Calculated properties

RPBE//rev-vdW-DF2 run on NO-covered Sc/Si-terminated ScSi(010) (c < a < b setting), surface cell area 1.16 nm² (remark: not checked against measurements; the surface itself rearranges; at best metastable in rev-vdW-DF2; the program warned about an electronic state) finished: mean adsorption energy per adsorbate (negative if bound) (6.9 per nm²) = -2.56 eV